Simulation summary

Mo(NH)F3* → MoF3* + NH* on the Mo/N-terminated β-Mo2N(001) surface
functional: rev-vdW-DF2
Mo-N bond length in the transition state (breaking bond): 2.78 Å
magnitude of the imaginary frequency at the transition state in the rigid-slab approximation: 74 cm-1
Bader charge on the adsorbate in the transition state (net): -1.76 e
ΔE_ZPE‡ for the forward reaction: -0.04 eV